Computed values

We ran r2SCAN molecular dynamics on one impact of a neutral 25 eV He atom on clean (100)-oriented tungsten surface (normal incidence, impact parameters 0.42 Å to top-layer W and 1.76 Å to W at depth 1.5 Å, slab at 0 K, depth measured from the topmost host atom, positive inward) (remark: one trajectory, not a mean) and found that its projectile depth in the 0.4 fs snapshot is -3.47 angstrom, its projectile depth in the 2.2 fs snapshot is -2.82 angstrom, its projectile depth in the 4.1 fs snapshot is -2.17 angstrom, its projectile depth in the 6 fs snapshot is -1.52 angstrom, its projectile depth in the 8.5 fs snapshot is -0.88 angstrom and its projectile depth in the 11 fs snapshot is -1.12 angstrom.
When tetragonal (P42/nmc) HfO2:Pb with Pb at a cation-site fraction of 3.12% and compensating V_O at an O-site fraction of 1.56% (zero stress, one Hf31PbO63 special quasirandom structure (SQS)) is calculated with r2SCAN+rVV10 (remark: the tetragonal cell is distorted, and is tetragonal only on average), the crystallographic density is 10.526 g/cm³ and the ω_eff of the polar phonons is 259 cm^-1.
When gaseous MeN=CH2 (name: N-methylmethanimine) is calculated with binary-encounter-Bethe (BEB) theory on Hartree-Fock orbitals with an ωB97M-V threshold (remark: not checked against measurements), the total electron-impact ionization cross section at 70 eV is 7.20 Å², the total electron-impact ionization cross section at 100 eV is 7.09 Å², the total electron-impact ionization cross section at 200 eV is 5.69 Å², the total electron-impact ionization cross section at 500 eV is 3.36 Å² and the total electron-impact ionization cross section at 1000 eV is 2.05 Å².
We ran r2SCAN+rVV10 on Si dangling bond (two Si and one O back bonds) near the interface of HfO2 on Si(001) with a SiO2 interlayer (0.6 Å into the Si from interface 1, the upper (001) face of Si against SiO2, total charge 0, reaction: Si-H + HF → Si-F + H2) (remark: one path at one site in one model; not checked against measurements) and found that its forward activation energy is 0.77 eV, its reverse barrier is 2.70 eV and its energy change of the reaction (products minus reactants) is -1.93 eV.
When an O atom (bonded to 3 Ga; 2.66 Å from the defect) (the lower in coupling of 2 such) at an O vacancy holding one H (charge +1; as H on metal; the missing O was bonded to 3 Ga; nearest metals Ga at 1.7 Å, Ga at 1.9 Å, Ga at 2.5 Å, Ga at 3.1 Å and Ga at 3.5 Å) in amorphous Ga2O3 is calculated with HSE06 on r2SCAN geometries (remark: such values missed their lab check; a learned potential made the glass), the ¹⁷O quadrupole coupling C_Q (eQV_zz/h) is 3.71 MHz.
We ran ωB97M-V//ωB97X-D3(BJ) on Mn(CO)⁺ formation from gas-phase MnBr(CO) (e⁻ + MnBr(CO) → Mn(CO)⁺ + Br + 2e⁻) (remark: not checked against measurements) and found that its reaction threshold energy from thermochemistry at 0 K is 10.39 eV.
When the Si–C cleavage reaction Si(OH)3–CH3 + 2 HF in water (cluster model of low-k OSG) (3 further explicit waters, etchant at 1 mol/L, its parts already together, an alternative to the lowest path found, dissociative path) is calculated with DLPNO-CCSD(T)/CBS//B3LYP-D4 plus ωB97M-V/SMD solvation (remark: this method missed its lab check; rough, as a constrained structure stands in for a saddle), the ΔG‡ at 25 °C (maximum rise in G from the reactants or any prior minimum) is 183.6 kJ/mol.
We ran r2SCAN+rVV10 on the reaction H* + H* → H2(g) (recombinative desorption) at neighbouring atoms of two dimers in one row (Ge-H and Ge-H) on otherwise clean Ge(001) surface in its 2×1 reconstruction under +1.5% in-plane strain (2.64 nm² simulation cell) (remark: not checked against measurements) and found that its reaction energy with products at infinite separation is 1.04 eV, its ΔEr to the adsorbed product state, prior to desorption is 0.98 eV and its energy cost of desorbing the gaseous product from the surface is 0.06 eV.
We ran harmonic transition-state theory on rev-vdW-DF2 on the reaction BHCl* → BH* + Cl* on Ni(111) (remark: this method missed its lab check on barriers; the saddle has no imaginary mode on a rigid slab) and found that its log10 of the forward rate coefficient in s⁻¹ at 200 °C is 7.5, its log10 of the forward rate coefficient in s⁻¹ at 300 °C is 8.4, its log10 of the forward rate coefficient in s⁻¹ at 400 °C is 9.0 and its log10 of the reverse rate constant in s⁻¹ at 300 °C, per site at unit coverages is 6.3.
When antipolar orthorhombic (Pbca) ZrO2 with Sr on 3.12% of the cation sites and compensating vacancies on 1.56% of the O sites (clamped to the polar phase's (111) plane at -1% biaxial strain, in its own lowest orientation, one quasi-random Zr31SrO63 cell) is calculated with r2SCAN+rVV10 (remark: not checked against measurements), the energy relative to the polar orthorhombic Pca2_1 film is -17.3 meV per formula unit.
When an In dangling bond (backed by two P and one O) with added H near the interface of Al2O3 on In-terminated InP(001) (0.4 Å into InP from interface 1 (cation-terminated top (001) face of InP, in contact with Al2O3)) is calculated with DFT-HSE06 (remark: one site in one model; shallow levels aren't counted; a lower structure may be missing), the stable charge state q for EF anywhere in the InP band gap is 0.00 e.
When the gas-phase reaction PH2(NHtBu) → PH2(NH2) + Me2C=CH2 is calculated with r2SCAN-D4//PBE0-D3(BJ) (remark: not checked against measurements), the one-step activation enthalpy at 298 K is 259.9 kJ/mol.
We ran PBE0-D3(BJ)//ωB97X-D3(BJ) on the reaction SiOFBr(g) → SiOBr(g) + F(g) (remark: not checked against measurements) and found that its D_0 is 5.84 eV.
We ran DFT-PBEsol on polar orthorhombic (Pca21) Hf0.5Zr0.5O2 with Sm on 6.25% of the cation sites and compensating vacancies on 1.56% of the O sites (σ = 0, Hf15Zr15Sm2O63 SQS (one configuration), homogeneous P reversal through Pbcm, O anions traversing the metal planes) (remark: the same calculation in r2SCAN+rVV10 missed its lab check; real films switch at far lower fields) and found that its intrinsic coercive field from the maximum slope of the switching path, forward is 17.3 MV/cm and its intrinsic Ec from the steepest slope of the path (backward) is 16.5 MV/cm.
When interstitial Cu in amorphous Zr61Ni39 (largest interstitial voids as initial sites, relaxed, arithmetic mean over sites) is calculated with PBEsol on r2SCAN geometries (remark: the same calculation in r2SCAN missed its lab check; a learned potential made the glass; some hops end in hardly any well; single hops understate the barrier to diffusion), the activation energy of the lowest-barrier elementary jump is 0.57 eV.
We ran HISS on oxygen vacancy near the a-Al2O3/a-InGaZnO4 interface (d = 3.9 Å from interface 2 into a-InGaZnO4, first shell 3 Ga / 1 Zn, EF = EV (a-InGaZnO4), μ ref. O2 molecule) (remark: one site in one model; not checked against measurements) and found that its formation energy for a defect charge of 0 is 4.55 eV.
We ran PBE0-D3(BJ) on r2SCAN+rVV10 geometries on the reaction Si-O + H2O → Si-OH + H-O of one molecule with one Si-O bond in compacted SiO2 glass (3-bond average, typical sites) (remark: barely checked against measurements; the glass is a bond-switching model; probably about 0.2 eV too low, to judge by coupled cluster on molecules; at some sites the attacked bond doesn't fully break; includes the molecule's move from another atom, where it may react more easily) and found that its Ea (from the molecule's lowest state next to the bond) is 1.69 eV.
When Al(N(CH3)2)(acac) adsorbed on Al/Ni-terminated NiAl(110) (acac: acetylacetonate) is calculated with RPBE//rev-vdW-DF2 (remark: the same calculation in rev-vdW-DF2 missed its lab check), the formation energy relative to Al(s), CH4(g), H2O(g), NH3(g) and H2(g) is 6.04 eV.
We ran ωB97M-V/SMD//B3LYP-D4 with no outer waters on the aqueous conversion of [Cd(C2H6O7P2)(H2O)4] (octahedral, singlet, ligand bound by 2 phosphoryl O, protonated at alcohol O and phosphoryl O ×2) to [Cd(C2H6O7P2)(H2O)5] (octahedral, singlet, ligand bound by 1 phosphoryl O, protonated at alcohol O and phosphoryl O ×2) (balanced by liquid water; ligand, in any protonation state: 1-hydroxyethane-1,1-diphosphonate) (remark: not checked against measurements) and found that its ΔG⦵ at 25 °C is 15.1 kJ/mol.
When orthorhombic Rh3Si2Y (Imma) (structure optimized with r2SCAN, axes chosen so that b > a > c) is calculated with PBEsol + Boltzmann transport with a constant mean free path (remark: the same calculation in r2SCAN missed its lab check; a component's sign depends on the scattering that is assumed; so anisotropic that a polycrystal's value can lie far from the mean), the weak-field ordinary Hall coefficient at 295 K with the magnetic field along the a axis is -3.02 ×10⁻¹⁰ m³/C, the ordinary low-field Hall coefficient RH for B ∥ b at 295 K (negative for electrons) is 23.1 ×10⁻¹⁰ m³/C, the weak-field ordinary Hall constant at 295 K for a c-axis field (positive if hole-like) is 26.8 ×10⁻¹⁰ m³/C and the orientationally averaged weak-field ordinary Hall coefficient at 295 K is 15.6 ×10⁻¹⁰ m³/C.
We ran optB88-vdW//PBE0-D3(BJ) on the gas-phase reaction WOBr → WO + Br (remark: not checked against measurements; spin-orbit coupling is treated only roughly; a ground state's spin is unsure) and found that its enthalpy of reaction at 298 K is 371.6 kJ/mol.
We ran scalar-relativistic PBE0 on the Cl–Fe pair (neutral atoms, isolated) (head-on approach along the lowest potential curve found, at the stated c.m. energy) (remark: not checked against measurements) and found that its r_min at 1000 eV is 0.4749 angstrom and its r_min at 3000 eV is 0.3183 angstrom.
When Sn on Al's site in wurtzite AlN (P63mc) (charge -1, atom: Sn with 4 N at 2.16 to 2.68 Å, part of the defect) is calculated with HSE06 ΔSCF on r2SCAN geometries (remark: such values missed their lab check, which had only other elements), the Sn 3d core-level shift with respect to Sn_Al in the +1 charge state is -2.39 eV.
When a Ti atom (bonded to 2 O at 1.81 to 2.21 Å and 4 N at 2.06 to 2.22 Å; 2.2 Å from the defect's centre; in the electrode's outer plane) at an N vacancy (in the electrode's outer plane) in a stack of m-phase ZrO2(010) film between TiN(001) contacts with 5.5 added oxygen atoms per square nanometer is calculated with PBEsol ΔSCF on r2SCAN geometries (remark: atoms' shifts narrowly missed their lab check; one small model of the interface; includes a wider rearrangement of the stack; atoms move off their sites), the defect-induced shift in the Ti 2p binding energy of the same atom is -0.48 eV, the initial-state contribution to the Ti 2p core-level shift relative to the same atom without the defect is -0.46 eV and the final-state (screening) contribution to the Ti 2p binding energy shift relative to the same atom in the defect-free structure is -0.02 eV.
When an anatase TiO2 supercell of 8 formula units with 2 Ti replaced by B and 1 O vacancy (space group P1, lowest-energy configuration sampled, fully relaxed at zero pressure, a ≤ b in the parent anatase frame, single domain, strain held fixed, 0 K) is calculated with r2SCAN+rVV10 with PBEsol's Born charges and ε∞ (remark: this method missed its lab check; the anatase cell is probably only metastable), the effective k value along a over ±1 MV/cm is 37.6, the P(1 MV/cm) − P(0) along a in the stiffer sense is 3.17 μC cm⁻², the stored energy density ∫E dP from 0 to 1 MV/cm along a, in the stiffer sense is 1.56 J/cm³, the field-induced polarization along a at 1 MV/cm (softer sense) is 3.31 μC cm⁻² and the volumetric energy density on charging to 1 MV cm⁻¹ in the dielectrically softer sense along a is 1.65 J/cm³.
We ran ωB97X-D3(BJ) on gaseous Ru(Me-amd)2(CO)⁻ (doublet, rearranged, anion of: carbonylbis(N,N'-dimethylacetamidinato)ruthenium) and found that its ZPE is 7.389 eV.
We ran ωB97M-V/SMD//B3LYP-D4 with no outer waters on the uncharged aqueous species [TeF4(H2O)] (distorted square pyramidal, S = 0) and found that its IAO charge on Te is 2.36 e, its mean IAO ligand charge ⟨q(F)⟩ is -0.63 e, its net IAO charge on the coordinated water molecule is 0.16 e and its maximum hydrogen IAO charge is 0.443 e.
When a Zn atom (bonded to 3 O; 3.06 Å from the defect) at an O vacancy holding one H (charge -1; as H on metal; the missing O was bonded to 1 In and 2 Ga; nearest metals Ga at 1.6 Å, Ga at 1.8 Å, In at 2.3 Å, Zn at 3.2 Å and Zn at 3.2 Å) in low-density amorphous InGaZnO4 (4.75 g/cm³) is calculated with DFT-r2SCAN (remark: not checked against measurements; a learned potential made the glass; metals trap two of the electrons, and in HSE06 such forms are almost never as stable as charge +1; without the cell's charged background, about 0.2 eV higher per unit of positive charge; with the core hole its sign may differ), the initial-state zinc 1s core-electron binding energy minus its mean value in the film without defects is 0.27 eV and the initial-state Zn 1s core-level binding energy shift relative to the same atom in the defect-free structure is -0.47 eV.
We ran r2SCAN+rVV10 on Si2Cl6 adsorbed on the clean Rh(111) surface (associative (non-dissociative) adsorption at 1.01 nm⁻²) (remark: this method missed its lab check; at best metastable, as a reacted form is lower in r2SCAN+rVV10) and found that its electronic adsorption energy ΔE_ads, exothermic negative is -1.08 eV.
When F interstitial in amorphous Ga-Zn-O (Ga:Zn = 1:5) (fluoride site at q = -1, F–Zn bond lengths 1.93 and 1.99 Å, Fermi level at the CBM, referenced to ½F2) is calculated with DFT-r2SCAN (remark: a learned potential made the glass; not checked against measurements; one site in one model), the energy of formation for charge state -1 is -3.33 eV.
We ran r2SCAN + SOC on perovskite LaO3Pd (structure optimized with r2SCAN, axes chosen so that b > a > c) and found that its areal ballistic conductance for transport normal to the (111) plane is 0.411 ×10¹⁵ S/m².
When TaN (P-6m2) (WC-type structure, in uniaxial strain normal to (10-10), lateral lattice held) is calculated with DFT-r2SCAN, the interatomic distance of the most elongated Ta-N neighbor pair at 0% strain in tension is 2.226 angstrom, the interatomic distance of the most elongated Ta-N neighbor pair at 1.2% strain in tension is 2.241 angstrom, the interatomic distance of the most elongated Ta-N neighbor pair at 3% strain in tension is 2.263 angstrom, the interatomic distance of the most elongated Ta-N neighbor pair at 6% strain in tension is 2.306 angstrom, the interatomic distance of the most elongated Ta-N neighbor pair at 9% strain in tension is 2.355 angstrom and the interatomic distance of the most elongated Ta-N neighbor pair at 12% strain in tension is 2.412 angstrom.